{"compound": "low-density amorphous InGaZnO₄ (5.53 g/cm³)", "system": "O atom (bonded to 1 In, 1 Ga and 1 Zn; to 1 In, 1 Ga and 2 Zn without the defect; 2.85 Å from the defect) at an O vacancy holding one H (charge -1; as H on metal; the missing O was bonded to 1 In and 2 Zn; nearest metals Zn at 1.2 Å, In at 1.9 Å, Zn at 2.1 Å, Ga at 3.1 Å and Zn at 3.7 Å)", "method": "r2SCAN", "remark": "not checked against measurements; a learned potential made the glass; metals trap two of the electrons, and in HSE06 such forms are almost never as stable as charge +1; includes a lasting rearrangement of the glass; without the cell's charged background, about 0.2 eV higher per unit of positive charge; with the core hole its sign may differ", "initial-state O 1s core-level binding energy shift relative to the O average in the defect-free film [eV]": 0.38, "initial-state O 1s core-level binding energy shift relative to the same atom in the defect-free structure [eV]": 0.11}
{"compound": "gaseous Ir(MeCp)", "system": "name: (methylcyclopentadienyl)iridium", "method": "ωB97X-D3(BJ)", "zero-point vibrational energy (ZPVE) [eV]": 3.020}
{"compound": "product complex of the gas-phase abstraction Pt(CH3)2(cod) + OH → Pt(CH2)(CH3)(cod) + H2O", "system": "doublet; cod: 1,5-cyclooctadiene", "method": "PBE0-D3(BJ)//ωB97X-D3(BJ)", "remark": "not checked against measurements", "enthalpy minus the summed enthalpies of the isolated reactants, all at 298 K [kJ mol⁻¹]": -112.2}
{"compound": "the reaction (Cp)* → cyclo[CCHCHCHCH]* + H* on Al/Ir-terminated IrAl(110)", "method": "rev-vdW-DF2", "breaking C-H bond distance at the TS [Å]": 1.57, "magnitude of the TS imaginary frequency with the slab atoms held fixed [cm⁻¹]": 846, "net adsorbate charge at the transition state from Bader analysis [e]": -0.56, "ZPE correction to the forward barrier [eV]": -0.15}
{"compound": "h-BN-like GaN with 33.3% In substitution on the cation sublattice, layers constrained to be planar", "system": "-2% biaxial strain relative to the wurtzite phase's (0001) plane, one Ga₃₂In₁₆N₄₈ SQS cell", "method": "r2SCAN", "remark": "not checked against measurements", "relative energy (wurtzite film = 0) [meV per formula unit]": 586.4}
{"compound": "bare NiAl(110)", "system": "C atom (bonded to 3 H and N; C-N 1.44 Å) of intact adsorbed Al(NMe2)3, coverage 1.08 per nm²", "method": "PBEsol ΔSCF on r2SCAN+rVV10 geometries", "remark": "not checked against measurements; the hole is probably overscreened in this small cell", "core-level C 1s binding-energy shift (relative to C bonded to 3 H and N in gaseous Al(NMe2)3, after adding the adsorbate-free surface's work function) [eV]": -1.21}
{"compound": "reactant complex of the gas-phase reaction CoCp(CO) + SiH3NHSiH3 → CoH(N(SiH3)2)Cp(CO)", "system": "triplet; second reactant: a molecular model of an imide bridge; surface modeled: silicon nitride", "method": "ωB97X-D3(BJ)", "summed atomic spin populations Σρ_spin of the reactant 1 fragment": 1.90}
{"compound": "gaseous Hf(OEt)2", "system": "name: diethoxohafnium", "method": "ωB97M-V//ωB97X-D3(BJ)", "Hf 6s character of the vertically ionized orbital [%]": 69, "Hf 5d character of the vertically ionized orbital [%]": 24, "proportion of the orbital vacated on vertical ionisation lying outside the occupied shells of the free atoms [%]": 4, "√⟨r²⟩ of the orbital emptied upon vertical ionization [Å]": 1.9}
{"compound": "gas-phase ion-pair formation e⁻ + BMeI → BMe⁺ + I⁻ + e⁻", "method": "CCSD(T)//ωB97X-D3(BJ)", "remark": "not checked against measurements", "0 K thermochemical threshold energy [eV]": 8.23}
{"compound": "loss of a C atom from COH* to the Pt(111) surface, leaving OH* + C*", "method": "harmonic transition-state theory on r2SCAN+rVV10//rev-vdW-DF2", "remark": "the same calculation in rev-vdW-DF2 missed its lab check on barriers", "lg(k_fwd/s⁻¹) at 200 °C": -7.6, "lg(k_fwd/s⁻¹) at 300 °C": -4.1, "lg(k_fwd/s⁻¹) at 400 °C": -1.5, "log10 of the site-normalized backward rate constant in s⁻¹ at unit coverages, 300 °C": 5.8}
{"compound": "[ZnCl₃(H₂O)]⁻(aq)", "system": "tetrahedral shape, 2S + 1 = 1", "method": "ωB97M-V/SMD//B3LYP-D4 with 12 explicit outer waters", "net IAO charge on the outer-sphere waters [e]": -0.12}
{"compound": "Cu_i in amorphous Zr₂Al₂O₇", "system": "defect charge +1, ensemble average over cells", "method": "RPA on r2SCAN's orbitals", "remark": "not checked against measurements; a learned potential made the glass; from 1 of 2 cells", "Δ(migration barrier) vs r2SCAN, 10 Å from the lowest-energy site [eV]": -0.02}
{"compound": "cyclo[CH(SiCl3)CHCHCHCH] adsorbed on Si-terminated Mo3Si(110)", "method": "rev-vdW-DF2", "remark": "this method missed its lab check on binding energies", "harmonic Gibbs free energy of adsorption at 10 Pa and 200 °C [eV]": 0.59, "harmonic Gibbs free energy of adsorption at 10 Pa and 300 °C [eV]": 0.88, "harmonic Gibbs free energy of adsorption at 10 Pa and 400 °C [eV]": 1.17}
{"compound": "quartz (SiO₂)", "space_group": "P3₂21", "system": "C interstitial (Cᵢ), spin-polarized, total moment 1 μB at charge state +1 and 0 μB at charge state 0", "method": "HISS", "remark": "one charge is never the lowest (negative U); the same atoms are lower as another defect; such values missed their lab check", "PL FWHM (0 K, electron capture, initial charge +1) [eV]": 0.76, "spectral width of the emission at T = 0 K (h⁺ capture, initial q = 0) [eV]": 0.71}
{"compound": "otherwise bare Ge₀.₈₇₅Sn₀.₁₂₅(001)-2×1 surface, biaxially strained by −1.9% to match the in-plane lattice of Ge", "system": "reaction H* + H* → H2(g) (recombinative desorption) at neighbouring atoms of two dimers in one row (Ge-H and Ge-H), 2.56 nm² surface cell", "method": "r2SCAN+rVV10", "remark": "a state with two lone dangling bonds may have a lower, spin-polarized form; one random arrangement of the alloy", "zero-point correction to ΔE_rxn, to the separated products [eV]": -0.13}
{"compound": "fragmentation of surface-bound Co(CH₃CH(CH₃)NC(CH₂)NCH(CH₃)CH₃) into adsorbed atomic cobalt and adsorbed CH₃CH(CH₃)NC(CH₂)NCH(CH₃)CH₃ on the silicon-terminated CoSi₂(111) facet", "method": "rev-vdW-DF2", "remark": "this method puts whole depositions too far uphill", "ΔE_rxn (species adsorbed separately) [eV]": -0.18}